Calculations on C12H14Br2CuN2 in P21/c with r²SCAN+rVV10 yield an energy offset ΔE to the next same-spin valence band of 0.00 eV. With r²SCAN+U, we obtain for Sr2NbMoO6 in No. 225 an energy offset ΔE to the next same-spin valence band of 0.48 eV. With r²SCAN+U, we obtain for RaCoTeO6 in No. 5 an energy offset ΔE to the next same-spin valence band of 0.09 eV. With DFT-r2SCAN, we obtain for CaCuP2O7 in No. 2 an energy offset ΔE to the next same-spin valence band of 0.04 eV. Calculations on Cu2(dobdc) (C8H2Cu2O6) with r²SCAN+rVV10 yield an energy offset ΔE to the next same-spin valence band of 0.00 eV. With DFT-r2SCAN, we obtain for Pb2Cu(PO4)2 in No. 12 an energy offset ΔE to the next same-spin valence band of 0.27 eV. Calculations on CsCuCl3 in P6122 with r²SCAN+rVV10 yield an energy offset ΔE to the next same-spin valence band of 0.00 eV. With r²SCAN+U, we obtain for wurtzite manganese(II) oxide an energy offset ΔE to the next same-spin valence band of 0.00 eV. With r²SCAN+U, we obtain for CaMgCoF6 in No. 163 an energy offset ΔE to the next same-spin valence band of 0.00 eV and a separation of the valence-band edges of the two spin channels of 0.87 eV. Calculations on Rb3Mn2PdCl9 in No. 164 with r²SCAN+U+rVV10 yield an energy offset ΔE to the next same-spin valence band of 0.00 eV. Calculations on NaAg2ThCl8 in P2/m with r²SCAN+rVV10 yield an energy offset ΔE to the next same-spin valence band of 0.17 eV. Calculations on Li2Ba2NpS5 in No. 12 with DFT-r2SCAN yield an energy offset ΔE to the next same-spin valence band of 0.01 eV. With r²SCAN+U, we obtain for Li4FeIrO6 in No. 5 an energy offset ΔE to the next same-spin valence band of 0.34 eV. Calculations on Rb2MgNp2S6 in No. 12 with r²SCAN+rVV10 yield an energy offset ΔE to the next same-spin valence band of 0.00 eV. Calculations on LuMg2Cr3S8 in No. 166 with DFT-r2SCAN yield an energy offset ΔE to the next same-spin valence band of 0.04 eV. Calculations on SrMn2AsP in No. 107 with DFT-r2SCAN yield an energy offset ΔE to the next same-spin valence band of 0.16 eV. With DFT-r2SCAN, we obtain for CsTlCuF6 in Imma an energy offset ΔE to the next same-spin valence band of 0.12 eV. Calculations on Rb2AcPuTe4 in No. 10 with r²SCAN+rVV10 yield an energy offset ΔE to the next same-spin valence band of 0.00 eV. Calculations on Gd2SiI2 in P-3m1 with r²SCAN+rVV10 yield an energy offset ΔE to the next same-spin valence band of 0.00 eV. Calculations on usovite-type Ba2CaCuV2F14 with r²SCAN+U yield an energy offset ΔE to the next same-spin valence band of 0.00 eV and a separation of the valence-band edges of the two spin channels of 1.61 eV. Calculations on CsTlTcBr6 in No. 5 with r²SCAN+rVV10 yield an energy offset ΔE to the next same-spin valence band of 0.02 eV. Calculations on KNa3Np2S6 in No. 12 with DFT-r2SCAN yield an energy offset ΔE to the next same-spin valence band of 0.02 eV. Calculations on MnFe3S4 in No. 215 with DFT-r2SCAN yield an energy offset ΔE to the next same-spin valence band of 0.01 eV. With DFT-r2SCAN, we obtain for Th4CmO10 in No. 139 an energy offset ΔE to the next same-spin valence band of 0.08 eV. With DFT-r2SCAN, we obtain for LiAc2RuO6 in No. 12 an energy offset ΔE to the next same-spin valence band of 0.01 eV. With r²SCAN+rVV10, we obtain for Cs2Na2NpS4 in No. 12 an energy offset ΔE to the next same-spin valence band of 0.05 eV. Calculations on ReHCl6 in No. 2 with r²SCAN+rVV10 yield an energy offset ΔE to the next same-spin valence band of 0.02 eV. With DFT-r2SCAN, we obtain for cubic double perovskite Ba2HoOsO6 an energy offset ΔE to the next same-spin valence band of 0.34 eV. With r²SCAN+U, we obtain for CsCeCr2O8 in C2/m an energy offset ΔE to the next same-spin valence band of 2.83 eV and a separation of the valence-band edges of the two spin channels of 2.82 eV. Calculations on Al2VBr8 in No. 12 with r²SCAN+U+rVV10 yield an energy offset ΔE to the next same-spin valence band of 0.06 eV. Calculations on Mn2(CO3)3 in P-1 with r²SCAN+U yield an energy offset ΔE to the next same-spin valence band of 0.04 eV. Calculations on Na3Ca2NpSe6 in No. 12 with r²SCAN+rVV10 yield an energy offset ΔE to the next same-spin valence band of 0.02 eV.